{"formula": "near-interface Si dangling bond with three O neighbours in SiO2/Si(001) (model 2)", "case": "2.6 Å into the amorphous SiO2 from interface 1, total charge 0, reaction: among the atoms of Si• + HCl, a step that breaks H-Cl and Si-H and forms Si-H and Si-Cl", "xc": "r2SCAN+rVV10", "remark": "one path at one site in one model; not checked against measurements", "ΔE = E_final − E_initial [eV]": 0.49}